Task: estimate the TASK result for oxygen vacancy near the a-Al2O3/a-InGaZnO4 interface (0.4 Å into the a-Al2O3 from interface 2) (remark: one site in one model; a metastable level in HSE06; the same calculation in HSE06 missed its lab check).
Answer: ε(+1/0) − E_VBM, a-InGaZnO4 1.83 eV

Q: What does HISS give for C on O's site with added F near the interface of amorphous SiO2 on amorphous InGaZnO4 (model 2) (4.0 Å into the amorphous InGaZnO4 from interface 1) (remark: one site in one model; the glass itself may hold the carrier; includes a wider rearrangement of the stack; the same calculation in HSE06 missed its lab check)?
A: The ε(+3/+1) − E_VBM, a-InGaZnO4 is 3.00 eV.